At the LAK level, Ca2MgPd2 in Immm (remark: not checked against measurements) shows a ballistic conductance per unit area across the (111) plane of 0.556 ×10¹⁵ S/m² and a ballistic conductance per area, mean over all planes of 0.527 ×10¹⁵ S/m².
At the r²SCAN with spin–orbit coupling level, TlTe in I4/mcm (DFT-r2SCAN optimised crystal structure) (remark: without dispersion, so weakly bound layers or chains may lie too far apart) shows a ballistic conductance per unit area across the (001) plane of 0.201 ×10¹⁵ S/m², a ballistic conductance per unit area across the (100) plane of 0.0675 ×10¹⁵ S/m², a ballistic conductance per unit area across the (110) plane of 0.0651 ×10¹⁵ S/m², a ballistic conductance per unit area across the (101) plane of 0.185 ×10¹⁵ S/m² and a ballistic conductance per unit area across the (111) plane of 0.174 ×10¹⁵ S/m².